Simulation summary

Q: What does r2SCAN+rVV10 give for a Mg dopant on a Zn site in tetragonal Zr2AuZn intermetallic (I4/mmm, #139) (1 in 8)?
A: The DOS near E_F (about ±0.4 eV) is 0.915 states/eV per atom.

Q: What does HSE06 hybrid DFT give for Cd substituting for Al (site 5 of 5) in Ag3Al5 (P4mm) (1 in 20)?
A: The DOS near E_F (about ±0.4 eV) is 0.239 states/eV per atom.

Task: estimate the DFT (PBEsol) result for a Bi dopant on an Au site in B11 AuTi (P4/nmm, #129) (6.25% Bi).
Answer: DOS near E_F (about ±0.4 eV) 0.602 states/eV per atom

Task: estimate the r2SCAN+SOC result for cubic ordered Ta0.5Nb0.5 (Fd-3m, #227).
Answer: DOS near E_F (about ±0.4 eV) 1.368 states/eV per atom

Task: estimate the HSE06 hybrid DFT result for Bi substituting for Ge (next to 3 Hf and 6 Ru) in HfRuGe (Cc) (1 in 12).
Answer: DOS near E_F (about ±0.4 eV) 0.233 states/eV per atom

Task: estimate the DFT (PBEsol) result for a neutral Zn-site vacancy (8-fold site) in monoclinic Sc3Pt2Zn9 intermetallic (C2/m, #12) (28-atom cell).
Answer: DOS near E_F (about ±0.4 eV) 0.544 states/eV per atom

Q: What does HSE06 hybrid DFT give for a neutral Ni-site vacancy in orthorhombic Mo2RhNi intermetallic (Pmmm, #47) (32-atom cell)?
A: The DOS near E_F (about ±0.4 eV) is 0.503 states/eV per atom.

Q: What does DFT-LDA give for tetragonal strontium zinc gallium silicide (Sr2Zn3Ga4Si) (P-4m2, #115)?
A: The DOS near E_F (about ±0.4 eV) is 0.324 states/eV per atom.